Crystal & Space group & System & Functional & Volume [Å³/atom] \\
\hline
Pb$_2$NCl & R$\bar{3}$m & at 3 GPa & r²SCAN & 21.3 \\
Li4Mn4PAs3 & Amm2 & - & MACE-MPA-0 (machine-learned potential) & 14.6 \\